Simulation summary

| Compound | Symmetry | Functional | Computed lowest direct bandgap [eV] |
|---|---|---|---|
| KGd2CuSe4 | Cmcm | HSE06 | 1.86 |